Computed values

With optB86b-vdW, we obtain for NH4(Cl2)(HCl)Cl (Cm) a mass per unit volume of 1.82 g cm⁻³.
Calculations on FrRb2GeF7 (P4/mbm) with r2SCAN yield a mass per unit volume of 4.95 g cm⁻³ and an E_hull (compound itself excluded from the hull) of -4 meV per atom.
With r2SCAN, we obtain for CsF3H2 (Imm2) a mass per unit volume of 2.68 g cm⁻³ and an E_coh per atom of 3.51 eV atom⁻¹.
With r2SCAN+rVV10, we obtain for ScInS3 (R-3) a mass per unit volume of 3.96 g cm⁻³, an E_hull (compound itself excluded from the hull) of 31 meV per atom and an E_coh per atom of 4.68 eV atom⁻¹.
With r2SCAN, we obtain for AsF6Sb (Pm) a mass per unit volume of 3.87 g cm⁻³, an E_hull (compound itself excluded from the hull) of 7 meV per atom and an E_coh per atom of 3.70 eV atom⁻¹.
With r2SCAN, we obtain for Be2S3Zn (Cc) a mass per unit volume of 3.11 g cm⁻³, an E_hull (compound itself excluded from the hull) of 17 meV per atom and an E_coh per atom of 4.11 eV atom⁻¹.
Calculations on ordered Sr0.5Ca0.5ZrO3 (P42mc) with PBEsol yield a mass per unit volume of 5.10 g cm⁻³.
With r2SCAN, we obtain for B3Ca3O9Sc (Ama2) a mass per unit volume of 3.07 g cm⁻³ and an E_coh per atom of 6.51 eV atom⁻¹.
Calculations on BaMgS2 (Cmc21) with r2SCAN+rVV10 yield a mass per unit volume of 3.60 g cm⁻³, an E_hull (compound itself excluded from the hull) of 22 meV per atom and an E_coh per atom of 4.60 eV atom⁻¹.
With r2SCAN, we obtain for tetragonal red lead a mass per unit volume of 8.67 g cm⁻³, an E_hull (compound itself excluded from the hull) of -26 meV per atom and an E_coh per atom of 4.00 eV atom⁻¹. When Pb3O4 (P42/mbc) is measured, the density is 8.79 g/cm³ (minium) and the cohesive energy is 3.3927 eV per atom (tetragonal, 0 K).
Calculations on LiMo3Se3 (Imma) with r2SCAN+rVV10 yield a mass per unit volume of 6.18 g cm⁻³, an E_coh per atom of 4.64 eV atom⁻¹ and a density of states at the Fermi level of 0.07 per eV per atom.
With r2SCAN+rVV10, we obtain for BiKO2 (C2/c) a mass per unit volume of 6.31 g cm⁻³, an E_hull (compound itself excluded from the hull) of -46 meV per atom and an E_coh per atom of 3.84 eV atom⁻¹.
With r2SCAN, we obtain for CdCuGaS3 (Cm) a mass per unit volume of 4.57 g cm⁻³ and an E_hull (compound itself excluded from the hull) of 28 meV per atom.
Calculations on CuI (P63/mmc) with optB86b-vdW yield a mass per unit volume of 5.76 g cm⁻³. When CuI (marshite, F-43m) is measured, the density is 5.63 g/cm³.
With r2SCAN, we obtain for AgBi2ClS3 (P21/m) a mass per unit volume of 6.31 g cm⁻³, an E_hull (compound itself excluded from the hull) of 49 meV per atom and an E_coh per atom of 2.99 eV atom⁻¹.
Calculations on Li3Pd2 (R-3m) with PBEsol yield a mass per unit volume of 5.39 g cm⁻³ and a density of states at the Fermi level of 0.31 per eV per atom.